Simulation summary

Q: What does DFT-r2SCAN give for PbPdNpO6 in P-31c?
A: The valence-band separation E_v1 − E_v2 within the VBM spin channel is 0.01 eV.

Q: What does DFT-r2SCAN give for Sr3Al2TaO9 in P-3m1?
A: The first-neighbor distance r(Al–O) is 1.91 Å, the first-neighbor distance r(Ta–O) is 1.97 Å and the first-neighbor distance r(Sr–O) is 2.68 Å.

Q: What does r2SCAN with spin–orbit coupling give for Na3BiCl6 in C2?
A: The r2SCAN band gap with spin-orbit coupling is 3.38 eV.

Q: What does DFT-r2SCAN give for Y2Ir3Ge5 in Ibam?
A: The bulk elastic modulus is 153 GPa.

Q: What does DFT-r2SCAN give for Sc3RuAl3Sn2 in P-62m?
A: The mean Bader charge on scandium atoms is 1.52 e, the mean Bader charge on ruthenium atoms is -3.89 e, the mean Bader charge on aluminum atoms is 1.23 e and the mean Bader charge on tin atoms is -2.17 e.

Task: estimate the DFT-r2SCAN result for Na4Y3ScS8 in R-3m.
Answer: V_zz at the Y nucleus 1.87 ×10²¹ V/m², quadrupole asymmetry parameter for yttrium 0.24, V_zz at the Sc nucleus 0.25 ×10²¹ V/m², quadrupole asymmetry parameter for scandium 0.00, size of the Sc NMR quadrupolar coupling C_Q 1.32 MHz and max. NQR freq. (Sc) 0.283 MHz

Task: estimate the r2SCAN+U result for RbSr2Cr2F11 in I4/mmm.
Answer: calculated bandgap 4.2 eV

Q: What does DFT-r2SCAN give for CoSn3 in P21/m?
A: The E_form is 0.1 eV per atom.

Q: What does r2SCAN+U+rVV10 give for MnC4H4O4·4H2O in P-1?
A: The magnetic moment on the manganese atom is 4.26 μ_B.

Task: estimate the DFT-r2SCAN result for Y2CuAs2 in P63/mmc.
Answer: wavelength of the reflectance dip 400 nm and R_min at the reflectivity dip 33 %

Task: estimate the DFT-r2SCAN result for BaMg5Si3 in Cmcm.
Answer: onset of interband transitions 0.50 eV, solar energy absorption of an opaque layer 49 %, visible light transmission (VLT) through a 10 nm film 16 %, hyperbolic spectral bandwidth Δ(ħω) 0.00 eV and interband ε_2 averaged over 800–2500 nm 6.8

Q: What does DFT-r2SCAN give for BaCo6Ga12 in R-3m?
A: The V_zz at the Ba nucleus is 3.71 ×10²¹ V/m², the quadrupole asymmetry parameter for barium is 0.00, the size of the Ba NMR quadrupolar coupling C_Q is 21.2 MHz, the max. NQR freq. (Ba) is 10.6 MHz, the V_zz at the Co nucleus is -0.65 ×10²¹ V/m² and the quadrupole asymmetry parameter for cobalt is 0.64.